DFT results

Crystal & Space group & System & Functional & Remark & Result \\
\hline
NiCo₄Si₁₀ & R3̄m, #166 & +3% biaxial strain in the (0001) plane & SevenNet-0 (machine-learned potential) & - & strain energy 12.50 meV per atom; mean in-plane stress σ∥ (positive = tensile) 5.460 GPa \\
Ga₅In₃Te₃Se₅ & P3m1, #156 & +3% biaxial strain in the (0001) plane, other dimensions held & PBE+D3(BJ) & - & strain energy 12.12 meV per atom; mean in-plane stress σ∥ (positive = tensile) 2.301 GPa \\
CuNiIrRu & Pmm2, #25 & -1.5% uniaxial strain along [100], other dimensions held & PET-OMat-S (machine-learned potential) & - & strain energy 4.053 meV per atom; stress along the uniaxial loading direction (positive for tension) -6.881 GPa \\
ordered Ga₀.₅Al₀.₅As & P3m1, #156 & +1.5% biaxial strain in the (0001) plane, other dimensions held & GFN1-xTB (tight binding) & - & strain energy 4.611 meV per atom; mean in-plane stress σ∥ (positive = tensile) 2.062 GPa \\
BaSrScNbO6 & P4/nmm & -1.2% uniaxial strain along [110] & PBE & - & strain energy 1.794 meV per atom; stress along the uniaxial loading direction (positive for tension) -3.279 GPa \\
TiVO4 & Cmmm & -2.4% biaxial strain in the (100) plane & MACE-MPA-0 (machine-learned potential) & - & strain energy 19.84 meV per atom; mean in-plane stress σ∥ (positive = tensile) -13.16 GPa \\
L12 GaFe₃ & - & +1.5% biaxial strain in the (001) plane & MACE-MPA-0 (machine-learned potential) & - & strain energy 1.037 meV per atom; mean in-plane stress σ∥ (positive = tensile) 0.786 GPa \\
Ga2AlN3 & Cm & +0.75% biaxial strain in the (001) plane & PBE & - & strain energy 1.315 meV per atom; mean in-plane stress σ∥ (positive = tensile) 2.557 GPa \\
ordered Cd₀.₁Zn₀.₉ & Amm2, #38 & -0.75% biaxial strain in the (001) plane & PBEsol & doubtful & strain energy 0.749 meV per atom \\
AlIn₄P₃As₂ & R3m, #160 & -1.6% biaxial strain in the (0001) plane & PBE & - & strain energy 5.590 meV per atom; mean in-plane stress σ∥ (positive = tensile) -2.147 GPa \\
ordered Cd₀.₅Zn₀.₅O & Pmc2₁, #26 & +1.5% biaxial strain in the (010) plane & PET-OMat-S (machine-learned potential) & - & strain energy 2.358 meV per atom; mean in-plane stress σ∥ (positive = tensile) 1.773 GPa \\
ordered W₀.₅Mo₀.₅S₂ & - & two-dimensional (2D) nanosheet, +0.75% biaxial strain in its plane & PBE & - & strain energy 1.540 meV per atom; mean in-plane stress (σxx + σyy)/2 (negative in compression) 1.238 N/m \\
W₃S₅Se & - & two-dimensional (2D) nanosheet, +2.25% uniaxial strain along a shortest lattice vector & GFN1-xTB (tight binding) & - & strain energy 4.936 meV per atom; in-plane uniaxial stress (+ tensile, − compressive) 2.276 N/m \\
Ti₂NbHfO₈ & Pm, #6 & +1.2% shear strain between [100] and [010] & MACE-MPA-0 (machine-learned potential) & - & strain energy -0.271 meV per atom; stress in shear 0.707 GPa \\
SnGeSi₂O₈ & P1, #1 & +1.2% biaxial strain in the (001) plane & PET-OMAD-S (machine-learned potential) & - & strain energy 0.436 meV per atom; mean in-plane stress σ∥ (positive = tensile) 0.374 GPa \\
S & P3₂21, #154 & -1.5% uniaxial strain along [1-100] & PBE+D3(BJ) & - & strain energy 0.302 meV per atom; stress along the uniaxial loading direction (positive for tension) -0.133 GPa \\
zinc-blende GaSb & F-43m & +1.5% uniaxial strain along [110], other dimensions held & PET-MAD-S 1.6 (machine-learned potential) & - & strain energy 1.774 meV per atom; stress along the uniaxial loading direction (positive for tension) 1.322 GPa \\
BeIBr & Ima2 & -1.2% biaxial strain in the (001) plane & r2SCAN+D3(BJ) & - & strain energy 0.722 meV per atom; mean in-plane stress σ∥ (positive = tensile) -0.316 GPa \\
RuIr & P4/mmm & +0.75% biaxial strain in the (001) plane & MACE-MPA-0 (machine-learned potential) & - & strain energy 3.381 meV per atom; mean in-plane stress σ∥ (positive = tensile) 5.001 GPa \\
Ta3VO10 & Pm & +0.75% biaxial strain in the (100) plane & PET-MAD-S 1.6 (machine-learned potential) & - & strain energy 1.855 meV per atom; mean in-plane stress σ∥ (positive = tensile) 2.950 GPa \\
Nb₂Ta₂Si₃Ge & Pm, #6 & -1.5% biaxial strain in the (001) plane & PET-OMat-S (machine-learned potential) & - & strain energy 3.142 meV per atom; mean in-plane stress σ∥ (positive = tensile) -2.087 GPa \\
TiSi₂C₃ & P3m1, #156 & -3% biaxial strain in the (0001) plane & PET-OMat-S (machine-learned potential) & - & strain energy 29.29 meV per atom; mean in-plane stress σ∥ (positive = tensile) -14.42 GPa \\
Sn₈CuAu & C222, #21 & +1.6% uniaxial strain along [010], other dimensions held & PBE & - & strain energy 1.113 meV per atom; stress along the uniaxial loading direction (positive for tension) 0.888 GPa \\
Ru₂SrBaO₆ & Imm2, #44 & +1.5% uniaxial strain along [010] & SevenNet-0 (machine-learned potential) & - & strain energy 1.022 meV per atom; stress along the uniaxial loading direction (positive for tension) 1.677 GPa \\